DFT results

When GeH4 adsorbed on bare Si(100), with buckled dimers (p(2×2)) (1.18 nm² cell) is calculated with r²SCAN+rVV10, the molecular adsorption energy (negative if bound) is -0.48 eV.
We ran ωB97M-V//r²SCAN+rVV10 on GeH4 adsorbed on a-SiO2 slab with 4.1 surface OH per nm² (simulation cell cross-section 1.45 nm²) (remark: not checked against measurements; one patch of a glass that a learned potential made; the reference surface relaxed to a lower form; the slab has a lower form) and found that its molecular adsorption energy (negative if bound) is -0.36 eV.
When tetrakis(dimethylamido)molybdenum adsorbed on a full inhibitor layer of (dimethylamino)trimethylsilane (bound by SiMe3(NMe2) + H* → SiC3H9* + C2H7N; 2.7 per nm²), less one molecule per cell, on a-Al2O3 slab with 7.2 surface OH per nm² (simulation cell cross-section 1.11 nm²) is calculated with HSE06-D3(BJ)//r²SCAN+rVV10 (remark: not checked against measurements; one patch of a glass that a learned potential made; the slab has a lower form), the molecular adsorption energy (negative if bound) is -1.01 eV.
We ran rev-vdW-DF2//r²SCAN+rVV10 on (cyclopentadienyl)tris(dimethylamido)hafnium adsorbed on a full inhibitor layer of C6H6 (bound by C6H6 → C6H6*; 2.5 per nm²), less one molecule per cell, on clean Ru(0001) (simulation cell cross-section 1.57 nm²) (remark: not checked against measurements) and found that its molecular adsorption energy (negative if bound) is -1.34 eV.
When tricarbonyl(1,3-cyclohexadiene)ruthenium adsorbed on a-TiO2 slab with 4.1 surface OH per nm² (simulation cell cross-section 1.46 nm²) is calculated with ωB97M-V//r²SCAN+rVV10 (remark: not checked against measurements; one patch of a glass that a learned potential made), the molecular adsorption energy (negative if bound) is -0.96 eV.
We ran optB88-vdW//r²SCAN+rVV10 on (cyclopentadienyl)trimethoxohafnium adsorbed on a full inhibitor layer of (dimethylamino)trimethylsilane (bound by SiMe3(NMe2) → SiC5H14N* + ½ H2; 2.0 per nm²) on bare W(110) (1.48 nm² cell) (remark: not checked against measurements) and found that its molecular adsorption energy (negative if bound) is -0.91 eV.
We ran rev-vdW-DF2//r²SCAN+rVV10 on HfCl4 adsorbed on a full inhibitor layer of ethanethiol (bound by EtSH → C2H5S* + ½ H2; 6.1 per nm²) on bare Cu(111) (1.48 nm² cell) (remark: not checked against measurements) and found that its molecular adsorption energy (negative if bound) is -0.27 eV.
When MoCl5 adsorbed on a full inhibitor layer of imidazole (bound by imidazole → C3H3N2* + ½ H2; 5.9 per nm²) on clean Mo(110) (simulation cell cross-section 1.54 nm²) is calculated with rev-vdW-DF2//r²SCAN+rVV10 (remark: not checked against measurements; the adsorbed precursor is ionized, so this holds only at about one per cell), the molecular adsorption energy (negative if bound) is -3.24 eV.